Formula	Case	Method	Remark	Bader charge of Mo (ground state) [e]	Bader charge of Mo (with the core hole, counting its charge) [e]	Adsorbate's gain of Bader electrons with the core hole (which overstates the charge transfer)
bare (110)-oriented molybdenum surface	Mo atom (bonded to 10 C, and to 3 Mo of the surface) of intact adsorbed Mo(C6H6)2, adsorbate coverage of 0.89 per nm²	r²SCAN on r²SCAN+rVV10 geometries	partly dissociated, with a bond stretched by over 18%; at best metastable, as a reacted form is lower	0.90	0.54	1.03